First-principles data

We ran hybrid DFT (HSE06) on ScInGaAlO₆ (#146) and found that its effective mass of electrons is 0.36 mₑ.

When NbIr₃ (#221) is calculated with r²SCAN+SOC (remark: doubtful: it includes the strain energy of another functional's geometry), the formation enthalpy is -0.66 eV per atom.